the MoO(CH2CHCH2)* fragmentation step giving MoO* + CH2CHCH2* on an Mo(110) slab was studied in optB88-vdW//rev-vdW-DF2 (remark: the same calculation in rev-vdW-DF2 missed its lab check; no saddle, as the path falls straight to the products), where its E_a along the proposed path (from the adsorbed reactant) equals 1.18 eV. Within RPBE//rev-vdW-DF2, Zn(C2H5)* dissociation into Zn* and C2H5* on Ir(111) (remark: no saddle, as the path falls straight to the products) is found to have an E_a along the proposed path (from the adsorbed reactant) of 0.65 eV.